DFT results

Compound; System; Functional; Remark; Result
H-saturated 4H-SiC(0001); "reaction NH3(g) + H* → NH2* + H2(g) (exchange with a surface group; the two bonds swap partners) at a surface Si atom, 0.98 nm² slab cell"; transition-state theory on ωB97M-V//r2SCAN+rVV10; not checked against measurements; "log10 of the reaction rate per free site in s⁻¹ from the gas at 1 Torr and 1100 °C -3.3; log10 of the reaction rate per free site in s⁻¹ from the gas at 1 Torr and 1350 °C -2.3; log10 of the reaction rate per free site in s⁻¹ from the gas at 1 Torr and 1600 °C -1.6"
hydroxylated α-cristobalite SiO2(101) with 4.9 single silanols per nm²; "reaction O-SiMe3* + OH → O-SiMe2(OH)* + Me (ligand's substitution by a radical; following O-H* + SiMe3(NMe2) → O-SiMe3* + HNMe2; the grafted Si is bonded to one O of the surface), 1.63 nm² slab cell"; transition-state theory on ωB97M-V//r2SCAN+rVV10 with a CCSD(T) cluster correction; "not checked against measurements; a barrierless path may exist; other bonds change too"; "log10 of the reaction rate per free site in s⁻¹ from the gas at 1 Torr and 100 °C -1.2; log10 of the reaction rate per free site in s⁻¹ from the gas at 1 Torr and 200 °C -0.4; log10 of the reaction rate per free site in s⁻¹ from the gas at 1 Torr and 300 °C 0.1; log10 of the reaction rate per free site in s⁻¹ from the gas at 1 Torr and 400 °C 0.5"
β-Si3N4(0001) surface with 6.0 NH2 and 6.0 NH groups per nm²; "etch step (*N)2Si(OH)2 + HCOOH(g) → (*N)Si(OCHO)(OH)2 + *NH (HCOOH breaking the Si-N back bond; once the site has reacted with 1 H2O; the site also has a dative bond to *NH2), lateral cell area of 1.50 nm²"; transition-state theory on RPBE//r2SCAN+rVV10; r2SCAN+rVV10 missed its lab check on barriers; "log10 of the reaction rate per free site (s⁻¹) from the gas at 1 Torr and 25 °C -50.4; log10 of the reaction rate per free site (s⁻¹) from the gas at 1 Torr and 250 °C -28.6; log10 of the reaction rate per free site (s⁻¹) from the gas at 1 Torr and 600 °C -16.9; log10 k (k in s⁻¹) at 25 °C, starting from the adsorbed state -43.0; log10 k (k in s⁻¹) at 250 °C, starting from the adsorbed state -19.6; log10 k (k in s⁻¹) at 600 °C, starting from the adsorbed state -7.0"
GaN(000-1) with adsorbed H; "reaction Al(CH3)3(g) + H* → Al(CH3)2* + CH4(g) (exchange with a surface group; the molecule's C atom bonds to the surface group's H atom, and the rest of the molecule stays on the surface) at a surface N atom, fractional H surface coverage 0.75, slab supercell with 1.05 nm² surface area per side"; transition-state theory on ωB97M-V//r2SCAN+rVV10; not checked against measurements; "log10 of the reaction rate per free site in s⁻¹ from the gas at 1 Torr and 700 °C 3.3; log10 of the reaction rate per free site in s⁻¹ from the gas at 1 Torr and 900 °C 2.7; log10 of the reaction rate per free site in s⁻¹ from the gas at 1 Torr and 1100 °C 2.3; log10 k (s⁻¹) for barrier crossing from the adsorbed state, 700 °C 5.6; log10 k (s⁻¹) for barrier crossing from the adsorbed state, 900 °C 7.0; log10 k (s⁻¹) for barrier crossing from the adsorbed state, 1100 °C 7.9"
Si0.5Ge0.5(100)-(2×1) slab whose dimer atoms each carry one H; reaction Si-H* + GaMe3 → Si-GaMe2* + CH4 (ligand exchange on a hydrogen-ended surface), 1.22 nm² slab cell; transition-state theory on rev-vdW-DF2//r2SCAN+rVV10; "not checked against measurements; one random arrangement of the alloy"; "log10 of the reaction rate per free site in s⁻¹ from the gas at 1 Torr and 100 °C -8.6; log10 of the reaction rate per free site in s⁻¹ from the gas at 1 Torr and 200 °C -6.8; log10 of the reaction rate per free site in s⁻¹ from the gas at 1 Torr and 300 °C -5.6; log10 of the reaction rate per free site in s⁻¹ from the gas at 1 Torr and 400 °C -4.7; log10 k (s⁻¹) for barrier crossing from the adsorbed state, 100 °C -1.3; log10 k (s⁻¹) for barrier crossing from the adsorbed state, 200 °C 1.6"
Si(111), with one H on each top Si atom; etch step (*Si)3SiCl + HCl(g) → (*Si)2SiCl2 + *SiH (HCl breaking the Si-Si back bond), 1.15 nm² cell; transition-state theory on ωB97M-V//r2SCAN+rVV10; "r2SCAN+rVV10 missed its lab check on barriers; a higher saddle may lie on the way; a lower path may exist; other bonds change too"; "log10 of the reaction rate per free site (s⁻¹) from the gas at 1 Torr and 25 °C -31.0; log10 of the reaction rate per free site (s⁻¹) from the gas at 1 Torr and 250 °C -16.4; log10 of the reaction rate per free site (s⁻¹) from the gas at 1 Torr and 600 °C -8.5; log10 k (k in s⁻¹) at 25 °C, starting from the adsorbed state -24.5; log10 k (k in s⁻¹) at 250 °C, starting from the adsorbed state -8.9"
bare GaAs(110); "reaction SiH4(g) → SiH3* + H* (dissociative adsorption; SiH3 goes to the As atom and H to the Ga atom) at two bonded surface atoms (bare Ga and bare As), 1.35 nm² slab cell"; transition-state theory on rev-vdW-DF2//r2SCAN+rVV10; "r2SCAN+rVV10 missed its lab check on barriers; a lower path may exist"; "log10 of the reaction rate per free site in s⁻¹ from the gas at 1 Torr and 400 °C -4.1; log10 of the reaction rate per free site in s⁻¹ from the gas at 1 Torr and 550 °C -2.7; log10 of the reaction rate per free site in s⁻¹ from the gas at 1 Torr and 700 °C -1.7; log10 k (s⁻¹) for barrier crossing from the adsorbed state, 400 °C 3.3; log10 k (s⁻¹) for barrier crossing from the adsorbed state, 550 °C 4.9"
adsorbate-free Ge(001)-(2×1) strained biaxially by −1.5% in the surface plane; reaction SiH2Cl2(g) → SiHCl2* + H* (dissociative adsorption) at the two atoms of one dimer (bare Ge and bare Ge), 2.48 nm² slab cell; transition-state theory on HSE06-D3(BJ)//r2SCAN+rVV10; r2SCAN+rVV10 missed its lab check on barriers; "log10 of the reaction rate per free site in s⁻¹ from the gas at 1 Torr and 300 °C 0.6; log10 of the reaction rate per free site in s⁻¹ from the gas at 1 Torr and 400 °C 0.7; log10 of the reaction rate per free site in s⁻¹ from the gas at 1 Torr and 500 °C 0.8; log10 k (s⁻¹) for barrier crossing from the adsorbed state, 300 °C 6.6; log10 k (s⁻¹) for barrier crossing from the adsorbed state, 400 °C 7.3; log10 k (s⁻¹) for barrier crossing from the adsorbed state, 500 °C 7.8"
clean Si(001)-2×1; "reaction PH3(g) → PH2* + H* (dissociative adsorption; PH2 goes to the Si atom and H to the Ga atom) at the two atoms of one dimer (bare Si and bare Ga), 2.36 nm² cell"; transition-state theory on rev-vdW-DF2//r2SCAN+rVV10; r2SCAN+rVV10 missed its lab check on barriers; "log10 of the reaction rate per free site in s⁻¹ from the gas at 1 Torr and 400 °C 2.2; log10 of the reaction rate per free site in s⁻¹ from the gas at 1 Torr and 600 °C 2.3; log10 of the reaction rate per free site in s⁻¹ from the gas at 1 Torr and 800 °C 2.4; log10 of the reaction rate per free site in s⁻¹ from the gas at 1 Torr and 1000 °C 2.6"
amorphous-state AlOF; ligand transfer F* + SiCl4 → Cl* + SiFCl3, which hands Cl to a top Al atom (originally bonded to 4 F and 2 O), lateral cell area of 1.39 nm²; transition-state theory on HSE06-D3(BJ)//r2SCAN+rVV10; "r2SCAN+rVV10 missed its lab check on barriers; a lower path may exist; one site of one small amorphous model; the starting site has a lower form"; "log10 of the reaction rate per free site (s⁻¹) from the gas at 1 Torr and 150 °C -7.4; log10 of the reaction rate per free site (s⁻¹) from the gas at 1 Torr and 250 °C -5.8; log10 of the reaction rate per free site (s⁻¹) from the gas at 1 Torr and 350 °C -4.8; log10 k (k in s⁻¹) at 150 °C, starting from the adsorbed state -2.9; log10 k (k in s⁻¹) at 250 °C, starting from the adsorbed state -0.2; log10 k (k in s⁻¹) at 350 °C, starting from the adsorbed state 1.7"
amorphous InGaZnO4 with 6.9 OH per nm²; "reaction O-TaCl4* + H2O → O-TaCl3(OH)* + HCl (co-reactant's ligand exchange; following O-H* + TaCl5 → O-TaCl4* + HCl; the grafted Ta is bonded to one O and one OH of the surface), 1.16 nm² cell"; transition-state theory on RPBE//r2SCAN+rVV10; "r2SCAN+rVV10 missed its lab check on barriers; a higher saddle may lie on the way; one patch of a glass that a learned potential made"; "log10 of the reaction rate per free site in s⁻¹ from the gas at 1 Torr and 200 °C -3.4; log10 of the reaction rate per free site in s⁻¹ from the gas at 1 Torr and 300 °C -2.4; log10 of the reaction rate per free site in s⁻¹ from the gas at 1 Torr and 400 °C -1.6"
clean Si(001)-2×1 with one As atom just underneath the site; reaction SiH4(g) → SiH3* + H* (dissociative adsorption) at the two atoms of one dimer (bare Si and bare Si), 2.36 nm² slab cell; transition-state theory on RPBE//r2SCAN+rVV10; "r2SCAN+rVV10 missed its lab check on barriers; its electronic state is in doubt"; "log10 of the reaction rate per free site in s⁻¹ from the gas at 1 Torr and 400 °C -0.8; log10 of the reaction rate per free site in s⁻¹ from the gas at 1 Torr and 600 °C 0.1; log10 of the reaction rate per free site in s⁻¹ from the gas at 1 Torr and 800 °C 0.7; log10 of the reaction rate per free site in s⁻¹ from the gas at 1 Torr and 1000 °C 1.2"